DFT results

We ran rev-vdW-DF2 on the Nb_Mo+O_Te complex, two substituents on neighbouring sites, in isolated free-standing monolayer 2H-MoTe₂ (remark: a lower bound, as the guest's own compounds aren't counted; not checked against measurements) and found that its Mo-rich neutral formation energy relative to bcc Nb for Nb and gas-phase O₂ for O is -2.95 eV and its Te-rich neutral formation energy relative to bcc Nb for Nb and gas-phase O₂ for O is -3.22 eV.
When Hf_Se defect in a free-standing 2H-MoSe₂ monolayer is calculated with r²SCAN+rVV10 (remark: a lower bound, as the guest's own compounds aren't counted; not checked against measurements), the formation energy of the neutral defect (Mo-rich, Hf from hcp Hf) is 1.63 eV and the formation energy of the neutral defect (Se-rich, Hf from hcp Hf) is 2.65 eV.
We ran rev-vdW-DF2 on the Cl adatom on freestanding monolayer 2H-WS₂ under 2% biaxial tensile strain (remark: not checked against measurements) and found that its neutral defect formation energy referenced to Cl₂ gas is 0.46 eV.
We ran hybrid DFT (HSE06) on Co on Zr's site in free-standing monolayer 1T-ZrSe2 (remark: depends on the cell's size; a hybrid suits the metal reservoir poorly; not checked against measurements) and found that its formation energy when neutral (from hcp Co and hcp Zr) is 4.72 eV.